DFT results

## Cd3ZnHg2O6 in C2/m
TM results
remark: doubtful
orientationally averaged effective hole mass (harmonic average): 1.096 m_e

## K2SCl4Br2 in I4/m
DFT-HSE06 results
volume per atom: 28.5 A^3/atom

## Zr4ZnGa in I422, Al substituting for Ga, 1 in 4
r²SCAN+SOC results
mean density of states in a window of roughly ±0.4 eV centred on EF: 0.902 states/eV per atom

## CoMn2TiO6 in R3, Mg at the Mn position (Mg_{Mn}) (site 1 of 2), substitution level 1/8
DFT-r2SCAN results
substitution energy: -1.02 eV

## Sc2Rh4Ag2B in I4/mmm
DFT-PBEsol results
calculated bandgap: 0.00 eV

## Sc5Si3 in P63/mcm, Bi at the Sc position (Bi_{Sc}) (8-fold site), Bi doping level: 10%
DFT-r2SCAN results
mean density of states in a window of roughly ±0.4 eV centred on EF: 0.636 states/eV per atom

## RhCo6Pt in P4/mmm
N12 results
net spin moment: 1.30 μB per atom

## LaYIrGa in Amm2, (010) surface, 10.4 Å film
DFT-r2SCAN results
work function φ: 2.94 eV